With r²SCAN, we obtain for a PtNiAl2(100) slab (I4/mmm, #139) (10.4 Å thick layer) a work function φ of 4.8 eV. Calculations on a FeCo4(110) slab (I4/mmm, #139) (6.9 Å thick layer) with revPBE yield a work function φ of 4.2 eV. Calculations on a 2D sheet of WPI (P6_3mc, #186) (3-layer slab) with LDA (remark: doubtful) yield a work function φ of 3.4 eV. With PW91, we obtain for a (111)-oriented slab of Co (roughly 14 Å in thickness, outermost Co sites occupied by Pt) a work function φ of 5.3 eV. Calculations on the (11-20) surface of PtCu2 (P-3m1) (4.0 Å film) with GGA-PBE yield a work function φ of 4.8 eV. With LDA, we obtain for a 2D sheet of HfSnTe2Se2 (remark: doubtful) a work function φ of 5.7 eV. Calculations on a TiAg(100) slab (P4/nmm, #129) (8.5 Å thick layer) with GGA-PBE yield a work function φ of 3.7 eV. Calculations on an Y2BiO2(100) slab (I4/mmm, #139) (9.7 Å thick layer) with GGA-PBE yield a work function φ of 2.9 eV. Calculations on a TiMoC(11-20) slab (P3m1, #156) (7.5 Å thick layer) with GGA-PBEsol yield a work function φ of 3.6 eV. Calculations on a PdNiSi2(010) slab (Pmn2_1, #31) (5.4 Å thick layer) with r²SCAN yield a work function φ of 5.0 eV. Calculations on a Ti2Pd3(001) slab (Cmcm, #63) (4.6 Å thick layer) with r²SCAN (remark: doubtful: the cells may differ in a second way, such as a distortion that only some of them made, so their differences needn't come from the stated change) yield a work function φ of 4.3 eV. Calculations on a (100)-oriented slab of GeTe (roughly 12 Å in thickness, outermost Ge sites occupied by Sn) with GGA-PBEsol (remark: doubtful) yield a work function φ of 3.5 eV. Calculations on the (101) surface of PtGe4 (P4/nbm) (7.6 Å film) with rev-vdW-DF2 yield a work function φ of 4.5 eV. Calculations on a (001)-oriented slab of Cu (roughly 14 Å in thickness, outermost Cu sites occupied by Co) with GGA-PBEsol yield a work function φ of 5.0 eV. With GGA-PBE, we obtain for a NiIn2(101) slab (I4/mcm, #140) (10.5 Å thick layer) a work function φ of 4.2 eV. With GGA-PBEsol, we obtain for a ZrCoH3(010) slab (Cmcm, #63) (15.4 Å thick layer) a work function φ of 4.8 eV. Calculations on an ordered TaAs0.5P0.5(010) slab (Imm2, #44) (5.1 Å thick layer) with PW91 yield a work function φ of 4.5 eV. With PBE+D3(BJ), we obtain for a 2D sheet of Bi3Se4 (R-3m, #166) (2-layer slab) a work function φ of 4.6 eV. Calculations on the (11-20) surface plane of pilsenite (Bi4Te3) (11.1 Å thick layer) with PBE+D3(BJ) yield a work function φ of 4.3 eV. Calculations on the (10-10) surface of VMoN2 (P-3m1) (7.2 Å film) with GGA-PBEsol yield a work function φ of 4.5 eV. With GGA-PBE, we obtain for a Hf2TiC3(010) slab (Cmmm, #65) (13.5 Å thick layer) a work function φ of 4.3 eV. Calculations on a HfVN2(11-20) slab (P-6m2, #187) (8.8 Å thick layer) with GGA-PBE yield a work function φ of 3.8 eV. With GGA-PBEsol, we obtain for a B19 WIr(100) slab (6.7 Å thick layer) a work function φ of 5.2 eV. With GGA-PBEsol, we obtain for the (010) surface of TiGeSi (Fdd2) (10.8 Å film) a work function φ of 4.0 eV.